With hybrid DFT (HSE06), we obtain for a (110)-oriented HfPdAgAl surface in F-43m (slab thickness = 6.8 Å) a theoretical bandgap of 0.00 eV.